DFT results

PBEsol gives (Sr, Hf)-codoped w-AlN with Sr on 8.33% and Hf on 8.33% of cation sites (zero stress, one Al<sub>40</sub>Sr<sub>4</sub>Hf<sub>4</sub>N<sub>48</sub> special quasirandom structure (SQS), single-domain) (remark: not checked against measurements) a stiffness coefficient C11 of 296 GPa, a stiffness coefficient C12 of 130 GPa, a stiffness coefficient C13 of 111 GPa, a stiffness coefficient C33 of 272 GPa and a stiffness coefficient C44 of 88 GPa.